Simulation summary

## WTiSe3Te [P3m1]
OFR2 results
remark: doubtful: it includes the strain energy of another functional's geometry
formation energy per atom: -0.68 eV per atom

## LaPtAsO6 [P312]
OFR2 results
V/N: 12.9 Å^3/atom

## MgV2S4 [C2/m]
SOGGA results
electronic density of states near the Fermi level (within about 0.2 eV): 0.454 states/eV per atom

## KNa2BiO4 [I-42m]
PBEsol results
effective mass of electrons: 0.51 m_e

## La2Pt4ZnAg3 [C222], +2% biaxial strain in the (100) plane, other dimensions held
PBEsol results
minimum optical phonon frequency ω_min at the Γ point (imaginary modes negative): 38.17 cm⁻¹

## In2Ga2NAs3 [R3m]
r2SCAN results
electronic density of states near the Fermi level (within about 0.2 eV): 0.116 states/eV per atom

## TaWSe3S [Pm], +0.75% biaxial strain in the (001) plane
rVV10 results
electronic density of states near the Fermi level (within about 0.2 eV): 0.527 states/eV per atom
ΔE vs. the undeformed cell: 1.510 meV per atom
average in-plane stress (tensile positive): 1.519 GPa

## TiTa2Nb3 [P4/mmm], -1.5% uniaxial strain along [110]
r2SCAN results
minimum optical phonon frequency ω_min at the Γ point (imaginary modes negative): 50.82 cm⁻¹

## ordered Y3Zn2Al0.5Ga0.5 [C2/m]
vdW-DF-cx results
electronic density of states near the Fermi level (within about 0.4 eV): 0.791 states/eV per atom

## WMnMoAl [F-43m], on the lattice of WMnFeAl
r2SCAN results
electronic density of states near the Fermi level (within about 0.2 eV): 0.522 states/eV per atom
average vF: 3.741 10⁵ m/s
spin polarization P close to the Fermi level: -74.60 %
maximum local spin moment: 1.756 μB

## ZrTiMoCu [F-43m]
EAM (force field) results
remark: without LO-TO splitting
ω_max(Γ): 226 cm⁻¹

## ordered NbSe1.5Te0.5 [P-6m2]
PBEsol+DMFT results
calculated band gap Eg: 0.00 eV